| compound | space group | case | method | remark | mean density of states in a window of roughly ±0.4 eV centred on EF [states/eV per atom] |
|---|---|---|---|---|---|
| CuSbSe | P2₁3 | tin substitutional on antimony (Sn_Sb), 1 out of 8 | TM | - | 0.422 |
| TiNiC | P6̄2m | - | PBEsol | doubtful: the average over energy may be far from the value at the Fermi level itself, and can even change the other way | 0.517 |